{"compound": "Ga-doped SrHfO3 perovskite with 1 Ga on Hf sites and 1 interstitial hydrogen per 8 f.u.", "system": "minimum-energy configuration among those sampled, fully optimized, P1 symmetry, a ≤ b ≤ c in pseudocubic notation", "method": "DFT (PBEsol)", "remark": "not checked against measurements", "lattice constant a [Å]": 4.048, "lattice constant b [Å]": 4.059, "unit-cell edge length c [Å]": 4.072, "formula unit volume Vfu [Å3]": 66.89, "mean interoctahedral B–X–B bond angle [deg]": 156.8, "largest departure of a unit-cell angle from 90° [deg]": 0.5}
{"compound": "amorphous In-Ga-Zn oxide (In:Ga:Zn = 10:1:1)", "system": "In atom (bonded to 6 O at 2.14 to 2.36 Å), defect-free, quenched sample 3", "method": "HSE06 on r2SCAN geometries", "remark": "such values missed their lab check, which had only other elements; a learned potential made the glass", "¹¹⁵In quadrupolar coupling constant C_Q [MHz]": -164}
{"compound": "gaseous BH2Me", "system": "name: methylborane", "method": "ωB97M-V without VV10//ωB97X-D3(BJ)", "permanent dipole moment [D]": 0.66}
{"compound": "a-InGaZnO4", "system": "In atom (neighbours O at 2.08, 2.10, 2.13, 2.23 and 2.27 Å; nearest metal Ga at 3.04 Å; 2.17 Å from the defect) at an O vacancy (charge +1; the missing O was bonded to 3 In and 1 Zn; nearest metals Zn at 1.8 Å, In at 2.2 Å, In at 2.4 Å, In at 2.5 Å and Zn at 3.0 Å)", "method": "LAK on r2SCAN geometries", "remark": "a learned potential made the glass; this form is never the stable one in HSE06", "l = 0 component of the spin population in the atom's PAW augmentation sphere [electrons]": 0.020, "np↑ − np↓ within the atomic PAW sphere [electrons]": 0.031, "atomic d spin population ρd within the PAW radius [electrons]": 0.014}
{"compound": "a Si dangling bond (backed by two O and one Si) near the interface of SiO2 on Si(110)", "system": "1.4 Å into the amorphous SiO2 from interface 1, total charge 0, reaction: Si• + NH3 → Si-NH2 + H", "method": "r2SCAN+rVV10 + transition-state theory with a kT/h prefactor", "remark": "one path at one site in one model; the released atom ends up bonded, not free; an end point may not be fully relaxed; more than one step, with one saddle converged; not checked against measurements", "log₁₀ of the forward reaction rate (s⁻¹) including zero-point energy at 125 °C": 10.8, "log₁₀ of the forward reaction rate (s⁻¹) including zero-point energy at 400 °C": 11.9}
{"compound": "a parallel bilayer of PtSe2 on SnS2 sliding from AbC AbC to AbC BcA stacking", "system": "sites lettered from the bottom, anions in capitals, strained to a common lattice", "method": "optB86b-vdW", "remark": "not checked against measurements", "unit cell length a [Å]": 3.690, "change in electrostatic potential difference across the slab (vacuum above minus vacuum below) [mV]": 73.0, "switchable 2D polarisation (half the magnitude of the change in vertical dipole per unit area) [pC/m]": 0.323}
{"compound": "wurtzite InN", "space_group": "P63mc", "system": "As_N center", "method": "hybrid DFT (HSE06)", "remark": "an unsure finite-size correction; not converged with the cell's size; this method missed its lab check", "E(0/1+) - E_VBM [eV]": 0.21, "donor ionization energy (0/1+) [eV]": 0.47}
{"compound": "surface-bound CHC on the Ni-terminated (100) plane of delta-phase Ni2Si (unit-cell axes b < a < c)", "system": "slab cell with a surface area of 1.05 nm²", "method": "r2SCAN+rVV10//rev-vdW-DF2", "remark": "not checked against measurements", "average formation energy per adsorbate at a coverage of 6.7 nm⁻², relative to gas-phase CH4 and H2 [eV]": 3.72, "average formation energy per adsorbate at a coverage of 7.6 nm⁻², relative to gas-phase CH4 and H2 [eV]": 3.80}
{"compound": "isolated neutral P–Cu diatomic system", "system": "lowest-energy electronic state found", "method": "scalar-relativistic r2SCAN", "energy of the HOMO with the atoms 1.1 Å apart [eV]": -5.49, "energy of the HOMO with the atoms 1.2 Å apart [eV]": -5.66, "energy of the HOMO with the atoms 1.3 Å apart [eV]": -5.80, "energy of the HOMO with the atoms 1.4 Å apart [eV]": -5.90, "energy of the HOMO with the atoms 1.5 Å apart [eV]": -5.84, "energy of the HOMO with the atoms 1.6 Å apart [eV]": -5.75}
{"compound": "isolated neutral Nb–Pt diatomic system", "system": "lowest-energy state found, classical scattering from the repulsive branch, as a function of c.m. collision energy", "method": "scalar-relativistic CCSD(T)", "remark": "not checked against measurements", "diffusion cross section at 100 eV [Å²]": 4.93, "diffusion cross section at 300 eV [Å²]": 3.33, "diffusion cross section at 1000 eV [Å²]": 1.98}
{"compound": "gas-phase dissociative ionization e⁻ + MoCp(allyl)(CO) → MoCp(CO) + allyl⁺ + 2 e⁻", "method": "B2GP-PLYP-D3(BJ)//ωB97X-D3(BJ)", "remark": "not checked against measurements; a ground state's spin is unsure; spin-contaminated", "minimum energy thermochemically required for the reaction at 0 K [eV]": 11.60}
{"compound": "gas-phase reaction In(OtBu)3 + H2O → In(OH)(OtBu)2 + tBuOH", "method": "r2SCAN-D4//PBE0-D3(BJ)", "remark": "not checked against measurements; the saddle lies below the separated products; the reactants first form a complex; the barrier from the reactants' complex may be much higher", "HTS − ΣH(separated reactants) at 298 K, one step [kJ/mol]": -61.2}
{"compound": "hydroxylated monoclinic ZrO2(-111) with 4.5 bridging OH nm⁻²", "system": "MoO2Cl2 adsorbed on a full inhibitor layer of acetylacetone (enol) (bound by Hacac + OH* → C5H7O2* + H2O; 3.0 per nm²), in-plane cell area 1.33 nm²", "method": "optB88-vdW//r2SCAN+rVV10", "remark": "not checked against measurements", "adsorption energy of the intact molecule, negative when bound [eV]": -0.72}
{"compound": "bare (110) face of RuAl", "system": "Cl atom (bonded to S, and to Ru of the surface) of intact adsorbed SOCl2, surface coverage 1.00 nm⁻²", "method": "r2SCAN ΔSCF on r2SCAN+rVV10 geometries", "remark": "not checked against measurements; partly dissociated, with a bond stretched by over 18%; at best metastable, as a reacted form is lower", "BE(Cl 2p3/2) + Φ(adsorbate-free surface) − BE(Cl 2p3/2, Cl bonded to S in SOCl2 gas) [eV]": -3.70, "initial-state contribution to the Cl 2p3/2 core-level shift relative to Cl bonded to S in gas-phase SOCl2, with the work function of the adsorbate-free surface added [eV]": -0.69, "final-state contribution to the Cl 2p3/2 core-level shift relative to Cl bonded to S in gas-phase SOCl2, with the work function of the adsorbate-free surface added [eV]": -3.01}
{"compound": "atomic F adsorbed on α-cristobalite SiO2(101) with 2.4 OSiMe3 and 2.4 OH per nm²", "system": "coverage 0.61 per nm²", "method": "r2SCAN+rVV10", "remark": "distant slab atoms move, so it may depend on the cell's size; one of several forms of this termination; at best metastable, as a reacted form is lower in r2SCAN+rVV10", "shortest F(adsorbate)-Si(surface) bond length [Å]": 1.69, "shortest hydrogen bond donated by surface O-H groups, H···F distance [Å]": 1.99}
{"compound": "gas-phase formation of Ta(SiH3)F4 and SiH3F from TaF5 and Si2H6 by silylation", "method": "transition-state theory with Eckart tunneling on r2SCAN-D4//ωB97X-D3(BJ)", "remark": "not checked against measurements", "log₁₀ of the rate coefficient in cm³ molecule⁻¹ s⁻¹ at 100 °C in the high-pressure limit": -28.8, "log₁₀ of the rate coefficient in cm³ molecule⁻¹ s⁻¹ at 200 °C in the high-pressure limit": -25.8, "log₁₀ of the rate coefficient in cm³ molecule⁻¹ s⁻¹ at 300 °C in the high-pressure limit": -23.8, "log₁₀ of the rate coefficient in cm³ molecule⁻¹ s⁻¹ at 400 °C in the high-pressure limit": -22.3}
{"compound": "aqueous oxidation of the Si-H bond of Si(OSiH3)3-H (a cluster model of silicon's native oxide) by HOCl", "system": "multistep oxidation in 1 M etchant with 3 extra explicit solvent waters", "method": "PBE0-D3(BJ)/SMD//B3LYP-D4", "remark": "this method missed its lab check; in ωB97M-V/SMD it lies below a neighboring minimum, so is no barrier from that side", "ΔG at 25 °C from the separated reactants to the first transition state (Si–O bond formation with hydrogen transfer) [kJ/mol]": 64.3}
{"compound": "the gas-phase dissociative ionization e⁻ + HfCl2Br → HfCl2 + Br⁺ + 2 e⁻", "method": "r2SCAN-D4//ωB97X-D3(BJ)", "remark": "not checked against measurements", "minimum energy thermochemically required for the reaction at 0 K [eV]": 16.56}
{"compound": "Pt_n (n = 4) on O-precovered Ru(0001) (¼ ML O in hcp hollows, 2×2 periodicity)", "system": "lowest-energy structure found, unreacted with the surface", "method": "RPBE", "remark": "the same calculation in r2SCAN+rVV10 missed its lab check; a larger cell may hold a lower, longer shape; rests on an intact structure that is metastable against reacting with the surface", "energy per atom to break the cluster up completely into isolated adatoms on the surface [eV]": 0.26, "E_detach (one atom to an isolated adatom) [eV]": 0.45, "E_f/atom, referenced to the bulk metal [eV]": 0.65, "cluster binding energy per atom with respect to atoms in vacuum (> 0 if bound) [eV]": 4.18, "E_frag (2 + 2 atoms, fragments adsorbed) [eV]": 0.92}
{"compound": "Si2ON2", "space_group": "Cmc21", "system": "P_O center", "method": "hybrid DFT (HSE06)", "dNN(P–N) at q = +3 [Å]": 1.92, "P displacement from the ideal lattice site, charge state +3 [Å]": 2.04, "dNN(P–N) at q = +2 [Å]": 1.93, "P displacement from the ideal lattice site, charge state +2 [Å]": 1.31, "dNN(P–Si) at q = +1 [Å]": 2.11, "P displacement from the ideal lattice site, charge state +1 [Å]": 1.12}
{"compound": "gas-phase reaction GaH2(NMe2) → GaH + HNMe2", "method": "CCSD(T)//PBE0-D3(BJ)", "remark": "not checked against measurements", "ΔH_298K for the reaction [kJ/mol]": 116.8}
{"compound": "zinc-blende GaSb", "space_group": "F-43m", "system": "Zn_Ga center, defects of charge -1, ignoring scattering from mobile carriers", "method": "HSE06 (partly with r2SCAN force constants) + T-matrix and Boltzmann transport", "remark": "the same calculation in r2SCAN missed its lab check on dopants that give free carriers; the defect's scattering is probably a little low", "lattice thermal conductivity at room temperature for a defect concentration of 1 × 10¹⁷ cm⁻³ [W m⁻¹ K⁻¹]": 40.8, "lattice thermal conductivity κL (300 K, 1e18 defects/cm³) [W m⁻¹ K⁻¹]": 40.7, "κph (T = 300 K, n_def = 1 × 10¹⁹ cm⁻³) [W m⁻¹ K⁻¹]": 40.2, "lattice thermal conductivity κL (300 K, 1e20 defects/cm³) [W m⁻¹ K⁻¹]": 36.0, "κ_lat(300 K) at a defect concentration of 1×10²¹ cm⁻³ [W m⁻¹ K⁻¹]": 22.5}
{"compound": "amorphous Ta2O5 surface with an OH density of 4.7 nm⁻²", "system": "reaction [C2H5O]* + Hf(NMe2)4 → NMe2* + [C2H5O]Hf(NMe2)3 (Hf(NMe2)4 = tetrakis(dimethylamido)hafnium) at a full inhibitor layer of ethanol (bound by EtOH + OH* → C2H5O* + H2O; 4.7 per nm²), in-plane cell area 1.27 nm²", "method": "ωB97M-V//r2SCAN+rVV10", "remark": "not checked against measurements; one patch of a glass that a learned potential made; the slab has a lower form", "ΔE, separated reactants → separated products [eV]": -0.23}
{"compound": "free-standing β-Ga2O3 (-201) slab (C2/m phase) with 6 cation layers", "system": "orientation referred to a 12.2 Å × 3.0 Å × 5.8 Å cell, in-plane strain εxx = εyy = -2%, uncovered faces", "method": "r2SCAN+rVV10", "remark": "not checked against measurements", "E_surf (mean of both faces, relative to the equally strained crystal) [J/m^2]": 1.45, "energy relative to the bulk β (C2/m) phase without strain [meV per cation]": 345.7, "energy of the equally strained crystal that it was cut from relative to the bulk β (C2/m) phase without strain [meV per cation]": 21.3, "absolute value of the vacuum-level discontinuity across the film [eV]": 0.00}
{"compound": "bare W(110) versus amorphous Si3N4 with 4.3 NH2 and 4.3 NH per nm²", "system": "initial uptake of triethylaluminium with no inhibitor, precursor at 10 Pa", "method": "transition-state theory on rev-vdW-DF2//r2SCAN+rVV10 (no better than guessing on published processes)", "remark": "this method missed its lab check on sticking probabilities; first steps on ideal surfaces, not a film's selectivity; one patch of a glass that a learned potential made; the slab has a lower form; this approach missed its lab check on selectivity; uptake on W(110) may be too high", "log10[uptake rate on W(110) / uptake rate on Si3N4] at 150 °C": 0.1, "log10[uptake rate on W(110) / uptake rate on Si3N4] at 250 °C": 0.9, "log10[uptake rate on W(110) / uptake rate on Si3N4] at 350 °C": 1.8}
{"compound": "an N dangling bond (backed by two Si) near the interface of Si2N2O on Si(001)", "system": "0.9 Å into the amorphous Si2N2O from interface 1, total charge +1, reaction: among the atoms of N-H + H on an anion, a step that breaks Si-H, Si-Si, Si-H and N-H and forms Si-Si, Si-N and H-H", "method": "HSE06 + transition-state theory with a kT/h prefactor", "remark": "one path at one site in one model; a more direct path may be much lower; an end point may not be fully relaxed; more than one step, with one saddle converged; not checked against measurements", "log10 kr (s⁻¹, ZPE-corrected, T = 125 °C)": 2.6, "log10 kr (s⁻¹, ZPE-corrected, T = 400 °C)": 7.1}
{"compound": "gas-phase reaction AlFI2 → AlFI + I", "method": "r2SCAN-D4//PBE0-D3(BJ)", "remark": "not checked against measurements", "ΔH_298K of reaction [kJ/mol]": 318.0}
{"compound": "γ-TiH", "space_group": "P42/mmc", "system": "r2SCAN-optimized geometry", "method": "DFT (r2SCAN)", "remark": "the lattice has imaginary phonons at 295 K in one or more functionals", "vF (Fermi-surface average) [×10⁵ m/s]": 3.38}
{"compound": "adsorbate-free monoclinic HfO2(-111) surface", "system": "ordered monolayer of the phosphonic acid C11H25O4P (R-PO(OH)2 → RPO3H* + H*, R = 11-hydroxyundecyl, H* on a surface anion), 4.58 molecules/nm², 2 per cell", "method": "BEEF-vdW on rev-vdW-DF2 geometries", "remark": "not checked against measurements; a proton has passed between the heads, so the equation gives their average form", "reaction energy per molecule relative to the uncoated surface and gas-phase molecules (negative = favorable) [eV]": -2.64}
{"compound": "HfRuSi", "space_group": "P-62m", "system": "r2SCAN-optimized geometry", "method": "r2SCAN + Boltzmann transport with a constant mean free path", "remark": "this method missed its lab check; so anisotropic that a polycrystal's value can lie far from the mean", "low-field Hall coefficient R0 for H ∥ a at T = 295 K [×10⁻¹⁰ m³/C]": -3.32, "low-field ordinary Hall coefficient RH at 295 K for B ∥ c [×10⁻¹⁰ m³/C]": -7.07, "orientationally averaged weak-field ordinary Hall coefficient at 295 K [×10⁻¹⁰ m³/C]": -4.57}
{"compound": "isolated neutral Na–P diatomic system", "system": "state: lowest found, energy reference: free atoms", "method": "scalar-relativistic Hartree-Fock", "remark": "not checked against measurements", "pair interaction energy at an interatomic distance of 1.4 Å [eV]": 12.03, "pair interaction energy at an interatomic distance of 1.5 Å [eV]": 9.315, "pair interaction energy at an interatomic distance of 1.6 Å [eV]": 6.972, "pair interaction energy at an interatomic distance of 1.8 Å [eV]": 3.575, "pair interaction energy at an interatomic distance of 2 Å [eV]": 1.699, "pair interaction energy at an interatomic distance of 2.2 Å [eV]": 0.507}
{"compound": "beta-PdCl2", "space_group": "R-3", "method": "rev-vdW-DF2", "remark": "not checked against measurements; counts from a falsely ferromagnetic state of an element; has imaginary modes", "ΔEf [eV atom⁻¹]": -0.61, "experiment": "PdCl2 (phase not stated): formation enthalpy -199 kJ/mol, or -0.687 eV/atom (298 K)"}